Simulation summary

Compound & Space group & Method & Energy relative to the composition-weighted average of NaBr and NaCl in their Fm-3m forms [meV per atom] \\
\hline
cubic Na$_4$Br$_3$Cl & #221 & SOGGA & 8.417 \\